Simulation summary

## cubic Cu (Fm-3m), interstitial B paired with Ti substituting for Cu, periodic simulation cell of 108 sites
r2SCAN meta-GGA results
d(Ti–B) in the lowest-energy structure found: 2.59 angstrom